Simulation summary

* orthorhombic Mn₃HTe₂Br [P222₁, orthorhombic]: HSE average altermagnetic splitting ⟨ΔE⟩ from HSE06 0.389 eV
* orthorhombic SrV₂O₅ [Cccm, orthorhombic]: a test of r²SCAN+U's magnetic order (no splitting calculated) (remark: not an altermagnet) average altermagnetic splitting ⟨ΔE⟩ from HSE06 0.000 eV
* tetragonal Mn₂SiO₄ [I-42d, tetragonal]: a study of an altermagnet's splitting in HSE06 (with r²SCAN+U's k-mesh correction) (remark: from a coarse k-mesh) average altermagnetic splitting ⟨ΔE⟩ from HSE06 0.028 eV
* monoclinic Sr₃BiMnFeTa₂O₁₂ [Cc, monoclinic]: HSE average altermagnetic splitting ⟨ΔE⟩ from HSE06 0.066 eV
* orthorhombic CoBrF [Pmn2₁, orthorhombic]: HSE average altermagnetic splitting ⟨ΔE⟩ from HSE06 0.005 eV
* monoclinic FeTiO₃F [Cc, monoclinic]: HSE average altermagnetic splitting ⟨ΔE⟩ from HSE06 0.139 eV
* tetragonal V₃O₄ [I4₁/amd, tetragonal]: HSE average altermagnetic splitting ⟨ΔE⟩ from HSE06 0.047 eV
* tetragonal LiNiO₂ [I4₁/a, tetragonal]: HSE average altermagnetic splitting ⟨ΔE⟩ from HSE06 0.075 eV
* tetragonal VI₃ [P4₂/m, tetragonal]: a test of r²SCAN+U+rVV10's magnetic order (no splitting calculated) (remark: not an altermagnet) average altermagnetic splitting ⟨ΔE⟩ from HSE06 0.000 eV
* rhombohedral LiV₅O₇F [R3m, rhombohedral]: a test of r²SCAN+U's magnetic order (no splitting calculated) average altermagnetic splitting ⟨ΔE⟩ from HSE06 0.000 eV
* orthorhombic V₂SiO₄ [Pnma, orthorhombic]: HSE average altermagnetic splitting ⟨ΔE⟩ from HSE06 0.003 eV
* orthorhombic LiCuMn₃Te₄ [Pna2₁, orthorhombic]: a study of an altermagnet's splitting in HSE06 (with r²SCAN's k-mesh correction) (remark: from a coarse k-mesh) average altermagnetic splitting ⟨ΔE⟩ from HSE06 0.082 eV